DFT results

DFT (r2SCAN) predicts that tetragonal Ti₂RuPdSb₂ [I4̄2d] has a distance to the next valence band of 0.00 eV.
r2SCAN+rVV10 gives rhombohedral Cd₃ZnBr₈ [R3̄m] a distance to the next valence band of 0.00 eV.
r2SCAN+rVV10 predicts that trigonal Sc₃SBr₄Cl₃ [P3m1] has a distance to the next valence band of 0.00 eV.
r2SCAN+rVV10 predicts that trigonal RbPbSbBr₆ [P312] has a distance to the next valence band of 0.25 eV.
DFT (r2SCAN) predicts that tetragonal Y₂Ge₂O₇ [P4₃2₁2] has a distance to the next valence band of 0.00 eV.
r2SCAN+rVV10 gives monoclinic K₄AgAuP₂ [C2/m] a distance to the next valence band of 0.26 eV.
r2SCAN+rVV10 predicts that monoclinic CsAlP₂Se₃S₄ [C2] has a distance to the next valence band of 0.14 eV.
DFT (r2SCAN) gives monoclinic LiGeTaO₅ [C2/c] a distance to the next valence band of 0.22 eV.
DFT (r2SCAN) gives monoclinic RbLi₂(IO₃)₃ [P2₁/c] a distance to the next valence band of 0.00 eV.
r2SCAN+rVV10 predicts that CaYAgTe2S [Cmcm] has a distance to the next valence band of 0.00 eV.
DFT (r2SCAN) predicts that rhombohedral Hf₂Ru₃Sb₂ [R3m] has a distance to the next valence band of 0.00 eV.
DFT (r2SCAN) predicts that rhombohedral CuRhS₂ [R3m] has a distance to the next valence band of 0.52 eV.